Computed values

P-6m2 MoP(10-10) on 4H SiC(10-10) was studied in r2SCAN+rVV10 (remark: this method failed a lab check: work of separation), where its work of separation (WoS) equals 3.14 J/m2.
R-3c Al2O3(0001) on R-3c TeO3(0001), fit 2 was studied in r2SCAN+rVV10, where its work of separation (WoS) equals 3.04 J/m2, its shortest distance across the interface equals 1.79 angstrom and its interfacial dipole shift equals 0.0807 eV.
LiCl(100) on top of ZnAl2S4(100) was studied in r2SCAN+rVV10, where its work of separation (WoS) equals 0.204 J/m2, its shortest distance across the interface equals 2.57 angstrom and its interfacial dipole shift equals -0.451 eV.
Within r2SCAN+rVV10, Ir(111) on top of ZrRu(100), coincidence cell 3 is found to have a work of separation (WoS) of 5.40 J/m2, a shortest distance across the interface of 2.61 angstrom and a work function difference (Ir minus ZrRu) of 1.41 eV.
Pt(110) on top of CdO(100), coincidence cell 2 was studied in r2SCAN+rVV10 (remark: this method failed a lab check: work of separation), where its work of separation (WoS) equals 1.70 J/m2.
Within r2SCAN+rVV10, SrS(100) on top of CuInTe2(110) is found to have a work of separation (WoS) of 0.452 J/m2, a shortest distance across the interface of 2.27 angstrom and an interfacial dipole shift of -1.34 eV.
Within r2SCAN+rVV10, SrTiO3(110) on top of La2TiO5(100), coincidence cell 3 is found to have a work of separation (WoS) of 2.11 J/m2, a shortest distance across the interface of 1.89 angstrom and an interfacial dipole shift of 0.806 eV.
Within r2SCAN+rVV10, C2221 Y3TaO7(110) on I-42d ZnCN2(110) is found to have a work of separation (WoS) of 1.08 J/m2, a shortest distance across the interface of 1.92 angstrom and an interfacial dipole shift of -1.12 eV.
I41/amd TiO2(112) on P2/c GdTaO4(001), fit 2 was studied in r2SCAN+rVV10, where its work of separation (WoS) equals 2.02 J/m2, its shortest distance across the interface equals 1.97 angstrom and its interfacial dipole shift equals 0.606 eV.
Within r2SCAN+rVV10, LiCoO2(10-14) on top of InP(110) is found to have a work of separation (WoS) of 1.01 J/m2, a shortest distance across the interface of 2.22 angstrom and an interfacial dipole shift of -0.152 eV.
Within r2SCAN+rVV10, Pbcn W2C(111) on Fm-3m Cu(100) is found to have a work of separation (WoS) of 3.83 J/m2, a shortest distance across the interface of 2.07 angstrom and a work function difference (W2C minus Cu) of -0.249 eV.
Within r2SCAN+rVV10, SrHCl(001) on top of orthorhombic CsPbBr3(010) is found to have a work of separation (WoS) of 0.361 J/m2, a shortest distance across the interface of 2.93 angstrom and an interfacial dipole shift of -0.242 eV.
Within r2SCAN+rVV10, hexagonal CdS(11-20) on top of MgH2(110) is found to have a work of separation (WoS) of 0.480 J/m2, a shortest distance across the interface of 1.88 angstrom and an interfacial dipole shift of 0.274 eV.
Within r2SCAN+rVV10, LiF(100) on top of La2TiO5(100) is found to have a work of separation (WoS) of 0.653 J/m2, a shortest distance across the interface of 1.87 angstrom and an interfacial dipole shift of -0.604 eV.
Within r2SCAN+rVV10, MgSiN2(010) on top of BiGaO3(010), coincidence cell 2 is found to have a work of separation (WoS) of 1.11 J/m2, a shortest distance across the interface of 1.94 angstrom and an interfacial dipole shift of 1.97 eV.
KMgF3(100) on top of KZnF3(100) was studied in r2SCAN+rVV10, where its work of separation (WoS) equals 1.41 J/m2, its shortest distance across the interface equals 1.96 angstrom and its interfacial dipole shift equals 1.11 eV.